compound	space group	case	method	remark	result
Sb in bcc Mo at the Σ = 3 symmetric tilt boundary, GB plane (111), rotation axis [1-10]	-	A = 0.69 nm² per solute	RPBE	only its sign in r2SCAN was checked against measurements	change in ideal work of separation per segregant atom, Rice-Wang thermodynamic model, segregant remaining at its as-fractured site (negative if embrittling) -1.83 eV
SiC (carborundum)	No. 186	Mg_Si at the C-core 90° Shockley partial in the basal plane, 4H polytype, Burgers vector 1/3⟨1-100⟩, line along ⟨11-20⟩, glide plane (0001), core structure: glide set, with the double-period reconstruction, one defect per 12.3 Å of line	HSE06 on r2SCAN geometries	not checked against measurements	Fermi level above the bulk VBM at which the defect in the bulk changes between charge states -1 and -2 1.15 eV
bare β-Si3N4(0001)	-	O atom (in C3H7O; bonded to C, and to Si of the surface) of reacted iPrOH (split into C3H7O (on Si) and H (on N)), coverage 0.67 per nm²	HSE06 ΔSCF on r2SCAN+rVV10 geometries	not checked against measurements; the surface is metastable, as it has a lower form; other products may be lower	ΔBE of O 1s with respect to O bonded to H and C in isolated gas-phase iPrOH -1.58 eV
ScAl7N8	No. 8	scandium-site platinum (Pt_Sc), ordered alloy	DD-RSH-CAM	-	emission linewidth at room temperature for hole capture by the -1 charge state 0.58 eV